{"compound": "Pt3CuAl6(11-20)", "space_group": "P3m1", "system": "6.3 Å film", "method": "r2SCAN", "average distance from each atom to its closest neighbor [Å]": 2.496, "z_max − z_min of the slab's atomic positions [Å]": 4.326, "shortest interatomic distance [Å]": 2.433}
{"compound": "HfTiGe(10-10)", "space_group": "P-62m", "system": "12.1 Å film", "method": "r2SCAN", "average distance from each atom to its closest neighbor [Å]": 2.658, "z_max − z_min of the slab's atomic positions [Å]": 10.64, "shortest interatomic distance [Å]": 2.570}
{"compound": "Hf2AlN MAX phase(11-20)", "system": "7.9 Å film", "method": "r2SCAN", "average distance from each atom to its closest neighbor [Å]": 2.300, "z_max − z_min of the slab's atomic positions [Å]": 6.377, "shortest interatomic distance [Å]": 2.082}
{"compound": "TiSbSe4", "space_group": "C2/m", "system": "atomically thin sheet, 2 layers", "method": "r²SCAN+D3(BJ)", "average distance from each atom to its closest neighbor [Å]": 2.593, "vertical distance between the top and bottom atoms [Å]": 9.215, "mean layer spacing [Å]": 6.072}
{"compound": "Pb2HgF6(1 0 0)", "space_group": "Immm", "system": "8.2 Å film", "method": "HSE06", "average distance from each atom to its closest neighbor [Å]": 2.305, "z_max − z_min of the slab's atomic positions [Å]": 6.085, "shortest interatomic distance [Å]": 2.256}
{"compound": "Ti4TaRu3Cu2", "space_group": "R3m", "system": "(11-20) surface, 8.7 Å film", "method": "r2SCAN", "average distance from each atom to its closest neighbor [Å]": 2.564, "z_max − z_min of the slab's atomic positions [Å]": 6.671, "shortest interatomic distance [Å]": 2.445}
{"compound": "BaVS3", "space_group": "C2221", "system": "(110) surface, 5.7 Å film", "method": "r2SCAN", "average distance from each atom to its closest neighbor [Å]": 2.422, "z_max − z_min of the slab's atomic positions [Å]": 3.450, "shortest interatomic distance [Å]": 2.159}
{"compound": "La2C2O", "system": "(010) surface slab, about 9 Å thick (on the ordered crystal's own axes), with Si for the outermost C", "method": "PBEsol", "average distance from each atom to its closest neighbor [Å]": 2.053, "vertical distance between the top and bottom atoms [Å]": 8.544, "substituent–host NN distance in the slab [Å]": 1.755}
{"compound": "Zn4S3Te(11-20)", "space_group": "R3m", "system": "3.9 Å film", "method": "HSE06", "average distance from each atom to its closest neighbor [Å]": 2.301, "z_max − z_min of the slab's atomic positions [Å]": 3.005, "shortest interatomic distance [Å]": 2.255}
{"compound": "MgCd2Se3(1 1 0)", "space_group": "C2/m", "system": "11.2 Å film", "method": "HSE06", "average distance from each atom to its closest neighbor [Å]": 2.650, "z_max − z_min of the slab's atomic positions [Å]": 10.46, "shortest interatomic distance [Å]": 2.493}
{"compound": "La3AgO6(1 1 0)", "space_group": "P2/m", "system": "9.5 Å film", "method": "HSE06", "average distance from each atom to its closest neighbor [Å]": 2.155, "z_max − z_min of the slab's atomic positions [Å]": 8.350, "shortest interatomic distance [Å]": 1.974}
{"compound": "Pt4Au(1 1 0)", "space_group": "I4/m", "system": "13.3 Å film", "method": "r2SCAN", "average distance from each atom to its closest neighbor [Å]": 2.690, "z_max − z_min of the slab's atomic positions [Å]": 12.09, "shortest interatomic distance [Å]": 2.615}
{"compound": "SnGeS2Se2", "space_group": "P21/m", "system": "sheet, 3 layers", "method": "r²SCAN+rVV10", "average distance from each atom to its closest neighbor [Å]": 2.509, "vertical distance between the top and bottom atoms [Å]": 15.10, "mean layer spacing [Å]": 6.059}
{"compound": "Cs2TcF6(11-20)", "space_group": "P-3m1", "system": "12.4 Å film", "method": "r2SCAN", "average distance from each atom to its closest neighbor [Å]": 2.179, "z_max − z_min of the slab's atomic positions [Å]": 11.75, "shortest interatomic distance [Å]": 1.885}
{"compound": "Ta4W", "system": "(100) surface slab, about 7 Å thick ({210} on the underlying cubic axes), with Nb for the outermost Ta", "method": "PBEsol", "average distance from each atom to its closest neighbor [Å]": 2.694, "vertical distance between the top and bottom atoms [Å]": 6.135, "substituent–host NN distance in the slab [Å]": 2.646}
{"compound": "Pb2CdSn2S5(11-20)", "space_group": "R-3m", "system": "8.1 Å film", "method": "r2SCAN", "average distance from each atom to its closest neighbor [Å]": 2.633, "z_max − z_min of the slab's atomic positions [Å]": 6.803, "shortest interatomic distance [Å]": 2.563}
{"compound": "Ti2InS", "space_group": "R3m", "system": "(11-20) surface, 6.7 Å film", "method": "PBEsol", "average distance from each atom to its closest neighbor [Å]": 2.507, "z_max − z_min of the slab's atomic positions [Å]": 5.418, "shortest interatomic distance [Å]": 2.347}
{"compound": "HgZn2S2Se", "space_group": "R3m", "system": "(11-20) surface, 7.9 Å film", "method": "HSE06", "average distance from each atom to its closest neighbor [Å]": 2.360, "z_max − z_min of the slab's atomic positions [Å]": 7.000, "shortest interatomic distance [Å]": 2.264}
{"compound": "L12 DyAl3(1 1 1)", "system": "4.9 Å film", "method": "PBEsol", "average distance from each atom to its closest neighbor [Å]": 2.830, "z_max − z_min of the slab's atomic positions [Å]": 3.193, "shortest interatomic distance [Å]": 2.769}
{"compound": "Ba2Ca7", "space_group": "P-31m", "system": "(0001) surface, 9.7 Å film", "method": "r2SCAN", "average distance from each atom to its closest neighbor [Å]": 4.006, "z_max − z_min of the slab's atomic positions [Å]": 6.617, "shortest interatomic distance [Å]": 3.984}
{"compound": "NbTe3", "space_group": "Cmcm", "system": "atomically thin sheet, 2 layers", "method": "r²SCAN+D3(BJ)", "average distance from each atom to its closest neighbor [Å]": 2.836, "vertical distance between the top and bottom atoms [Å]": 11.30, "mean layer spacing [Å]": 6.744}
{"compound": "Ta2SnO6(0 1 0)", "space_group": "C2/m", "system": "7.7 Å film", "method": "HSE06", "average distance from each atom to its closest neighbor [Å]": 1.892, "z_max − z_min of the slab's atomic positions [Å]": 5.928, "shortest interatomic distance [Å]": 1.828}
{"compound": "TiNiCu2", "system": "(010) film, about 8 Å thick (on the ordered crystal's own axes), with Pt for the outermost Cu", "method": "PBEsol", "remark": "doubtful: the cells may differ in a second way, such as a distortion that only some of them made, so their differences needn't come from the stated change", "average distance from each atom to its closest neighbor [Å]": 2.473, "vertical distance between the top and bottom atoms [Å]": 6.168, "substituent–host NN distance in the slab [Å]": 2.500}
{"compound": "SnS(0 0 1)", "space_group": "P2_12_12_1", "system": "8.3 Å film", "method": "PBEsol", "average distance from each atom to its closest neighbor [Å]": 2.565, "z_max − z_min of the slab's atomic positions [Å]": 6.318, "shortest interatomic distance [Å]": 2.507}